First-principles data

Q: What does r²SCAN give for Ta2Pd5Pt5 (C2/m)?
A: The field gradient's asymmetry (Ta) is 0.14.

Task: estimate the HSE06 + spin-orbit coupling result for Cu2HgGeSe2S2 (Fmm2).
Answer: undoped conductivity over relaxation time (a, 600 K) 0.0016 ×10¹⁸ per Ω m s, undoped conductivity over relaxation time (a, 900 K) 0.043 ×10¹⁸ per Ω m s, undoped conductivity over relaxation time (b, 600 K) 0.0016 ×10¹⁸ per Ω m s, undoped conductivity over relaxation time (b, 900 K) 0.042 ×10¹⁸ per Ω m s, undoped conductivity over relaxation time (c, 600 K) 0.0016 ×10¹⁸ per Ω m s and undoped conductivity over relaxation time (c, 900 K) 0.042 ×10¹⁸ per Ω m s

Q: What does r²SCAN give for Sc2PtSi2 (Immm)?
A: The field gradient Vzz (Pt) is -8.07 ×10²¹ V/m² and the field gradient's asymmetry (Pt) is 0.51.

Q: What does r2SCAN + spin-orbit coupling give for K2TcBrCl5 (I4mm)?
A: The orbital moments (spins along c, Tc) is -0.023 μB, the orbital moments (spins along c, Br) is 0.005 μB, the orbital moments (spins along a, Tc) is -0.005 μB and the orbital moments (spins along a, Br) is 0.004 μB.

Task: estimate the r²SCAN result for CaIr2Zn3 (Cmcm).
Answer: quadrupole coupling size (Ir) 752 MHz and highest NQR line (Ir) 381 MHz

Task: estimate the HSE06 result for Sr3Fe(CN)3 (P-3).
Answer: sizes of the largest moments within atomic spheres (Fe) 1.28 μB

Task: estimate the r2SCAN+rVV10 result for CsAuSe2 (Cmcm).
Answer: field gradient Vzz (Au) 21.3 ×10²¹ V/m² and field gradient's asymmetry (Au) 0.46

Task: estimate the r2SCAN+rVV10 result for Ba8SbP4 (F-43m).
Answer: electrons per atom (filled shells, P 3p) 5.0 and band centre from the valence band top (filled shells, P 3p) -1.22 eV

Task: estimate the r2SCAN with HSE06 band edges result for a Cl_O center in SmOF (R-3m) (in the growth that favours it most).
Answer: formation energy with Fermi level in mid gap 0.46 eV

Task: estimate the r2SCAN + spin-orbit coupling result for K2Au2SnS4 (P-1).
Answer: undoped carriers of each sign (900 K) 4.8e+14 per cm³

Task: estimate the r²SCAN result for Au2Bi on SiGe(001).
Answer: interface energy 0.35 J/m²

Q: What does r²SCAN give for Zr3Fe2Co (P4/mmm)?
A: The log moment slope with log volume is 5.63 and the hydrostatic bulk modulus is 75.3 GPa.